DFT results

According to r²SCAN, NbPdTi2 in #123 has an average volume per atom of 16.4 Å3/atom. According to vdW-DF-C09, Cl2I2MoO in #1 has an average volume per atom of 25.1 Å3/atom.